Simulation summary

We ran PET-OMat-S (machine-learned potential) on Mo3Cr3Ga2 [No. 155] and found that its frequency of the lowest Γ-point optical mode (negative values denote imaginary frequencies) is 130.0 cm-1.